{"compound": "Hf2Pd9In", "space_group": "#123", "method": "r2SCAN", "states at the Fermi level [per eV per atom]": 0.20}